Computed values

With r2SCAN, we obtain for Ta6Ni8Be15 [Fm-3m] a ΔE<sub>f</sub> of -0.43 eV per atom. With HSEsol, we obtain for K2AgBi [Cmcm] a ΔE<sub>f</sub> of -0.38 eV per atom. Calculations on FeCrO3(PO4) [P1] with r2SCANh yield a ΔE<sub>f</sub> of -1.91 eV per atom. With r2SCAN+U, we obtain for NiMnF<sub>6</sub> [P-31c, #163] a ΔE<sub>f</sub> of -2.45 eV per atom. Calculations on triclinic magnesium pyroborate with r2SCAN+rVV10 yield a ΔE<sub>f</sub> of -2.89 eV per atom. With PBE, we obtain for IrSn [P2<sub>1</sub>/m, #11] a ΔE<sub>f</sub> of -0.17 eV per atom. Calculations on EuLuN2 [P4/nmm] with r2SCAN yield a ΔE<sub>f</sub> of -1.54 eV per atom. With vdW-DF3-opt2, we obtain for TlAuS [Cmcm, #63] a ΔE<sub>f</sub> of -0.23 eV per atom. Calculations on CoReF<sub>6</sub> [R-3, #148] with PBE yield a ΔE<sub>f</sub> of -1.92 eV per atom. With r2SCAN, we obtain for VCo<sub>6</sub>Be<sub>16</sub> [Fd-3m, #227] a ΔE<sub>f</sub> of 0.02 eV per atom. With r2SCAN, we obtain for SrHg<sub>2</sub> [I4/mmm, #139] a ΔE<sub>f</sub> of -0.51 eV per atom. With PBE, we obtain for YCuSn [F-43m, #216] a ΔE<sub>f</sub> of -0.62 eV per atom. With r2SCAN+rVV10, we obtain for YIn3Cl6 [P21/c] a ΔE<sub>f</sub> of -1.68 eV per atom. Calculations on rock-salt barium polonide with r2SCAN+rVV10 yield a ΔE<sub>f</sub> of -1.86 eV per atom. With r2SCAN, we obtain for Hg<sub>2</sub>ZrOF<sub>6</sub> [Fd-3m, #227] a ΔE<sub>f</sub> of -2.59 eV per atom. Calculations on Rb<sub>2</sub>NiP<sub>2</sub> [Imma, #74] with r2SCAN yield a ΔE<sub>f</sub> of -0.47 eV per atom.